YPdZnGa2 in I-4m2
functional: MACE-MPA-0 (machine-learned potential)
lowest optical phonon frequency at Γ (imaginary shown as negative): 58.52 cm-1

Pd3Pt6ScY2 in C2/m, No. 12, +0.75% (010) biaxial strain
functional: DFT-r2SCAN
lowest optical phonon frequency at Γ (imaginary shown as negative): 67.67 cm-1

Heusler Fe2MnSi, +2.4% shear, axes [110] and [001]
functional: DFT-HSE06
remark: doubtful: the cells may be in different spin or electronic states, so their differences needn't come from the stated change
lowest optical phonon frequency at Γ (imaginary shown as negative): 171.2 cm-1

Zr2VRh in P4/mmm, on the lattice of Ta2VRh
functional: DFT-r2SCAN
lowest optical phonon frequency at Γ (imaginary shown as negative): 137.7 cm-1

CuLaYZn in F-43m, No. 216, with the lattice vectors of LaYAgZn
functional: PBEsol+SOC
lowest optical phonon frequency at Γ (imaginary shown as negative): 60.50 cm-1

Ni3Pb in Pm-3m, No. 221
functional: DFT-r2SCAN
lowest optical phonon frequency at Γ (imaginary shown as negative): 111.6 cm-1

F6GaY in Fm-3m, No. 225, biaxially strained by +2% in the (001) plane, cell otherwise fixed
functional: DFT-r2SCAN
lowest optical phonon frequency at Γ (imaginary shown as negative): 54.21 cm-1
average high-frequency dielectric constant: 1.957
orientationally averaged refractive index in the long-wavelength limit: 1.399
optical anisotropy Δn (ne − no): -0.002

ZnCd3SSe2Te in Cm
functional: PET-OMat-S (machine-learned potential)
lowest optical phonon frequency at Γ (imaginary shown as negative): 32.49 cm-1

Cd2HfO4 in C2/m, No. 12, +1.5% (001) biaxial strain
functional: DFT-PBEsol
lowest optical phonon frequency at Γ (imaginary shown as negative): 52.56 cm-1

Cd2Mg2SSe3 in P3m1, No. 156, +1% (11-20) biaxial strain
functional: DFT-r2SCAN
lowest optical phonon frequency at Γ (imaginary shown as negative): 31.75 cm-1
average high-frequency dielectric constant: 5.004
orientationally averaged refractive index in the long-wavelength limit: 2.237

CuHfSi2 in P4/nmm, No. 129, +1.2% (001) biaxial strain
functional: PET-OMat-S (machine-learned potential)
lowest optical phonon frequency at Γ (imaginary shown as negative): 93.83 cm-1

BaCa2O3 in Immm, No. 71
functional: DFT-PBEsol
lowest optical phonon frequency at Γ (imaginary shown as negative): -145.1 cm-1
average high-frequency dielectric constant: 4.026
orientationally averaged refractive index in the long-wavelength limit: 2.006